{"compound": "YScGaN3", "space_group": "Imm2", "system": "on the lattice of YScInN3", "method": "LDA", "frequency of the lowest Γ-point optical mode (negative values denote imaginary frequencies) [cm⁻¹]": -187.5, "average ε_∞": 10.34, "orientationally averaged refractive index in the long-wavelength limit": 3.216}
{"compound": "GeSi2", "space_group": "I-4m2", "system": "-1% biaxial strain in the (001) plane", "method": "MACE-MPA-0 (machine-learned potential)", "frequency of the lowest Γ-point optical mode (negative values denote imaginary frequencies) [cm⁻¹]": 105.6}